We ran HSE on orthorhombic MoW₂Ta (space group #71) (P = 16 GPa) (remark: without LO-TO splitting) and found that its highest optical phonon frequency at Γ is 282 cm-1.

When InBiO2 (space group P63/mmc) (-3.6% biaxial strain in the (11-20) plane) is calculated with r²SCAN (remark: without LO-TO splitting), the highest optical phonon frequency at Γ is 578 cm-1.

When In2CO (space group P-4m2) is calculated with PET-OMat-S (machine-learned potential) (remark: without LO-TO splitting), the highest optical phonon frequency at Γ is 587 cm-1.

When monoclinic Hg₄SSe₃ (space group #8) (constrained to the Cd₄SSe₃ lattice) is calculated with MACE-MPA-0 (machine-learned potential) (remark: without LO-TO splitting), the highest optical phonon frequency at Γ is 223 cm-1.

We ran r²SCAN on monoclinic Ge₂BiSbSe₅ (space group #8) (remark: without LO-TO splitting) and found that its highest optical phonon frequency at Γ is 207 cm-1.

When tetragonal Ga₄InAs₅ (space group #82) is calculated with r²SCAN (remark: without LO-TO splitting), the highest optical phonon frequency at Γ is 261 cm-1.

When monoclinic Ga₃BNAs₃ (space group #8) is calculated with MACE-MPA-0 (machine-learned potential) (remark: without LO-TO splitting), the highest optical phonon frequency at Γ is 605 cm-1.

When Sn2CGe (space group P63mc) (-3.6% biaxial strain in the (10-10) plane, other dimensions held) is calculated with GGA-PBEsol (remark: without LO-TO splitting), the highest optical phonon frequency at Γ is 583 cm-1.

When tetragonal ZnNaAsO₄ (space group #82) (+2% [100] uniaxial strain) is calculated with GGA-PBEsol (remark: without LO-TO splitting), the highest optical phonon frequency at Γ is 806 cm-1.

We ran r²SCAN on CdSnO3 (space group P21/m) (-2.25% uniaxial strain along [010]) (remark: without LO-TO splitting) and found that its highest optical phonon frequency at Γ is 684 cm-1.

We ran HSE12 on Ta3Ag (space group Pm-3n) (remark: without LO-TO splitting) and found that its highest optical phonon frequency at Γ is 250 cm-1.

When Ca4SeTe3 (space group Cmmm) is calculated with SevenNet-l3i5 (machine-learned potential) (remark: without LO-TO splitting), the highest optical phonon frequency at Γ is 222 cm-1.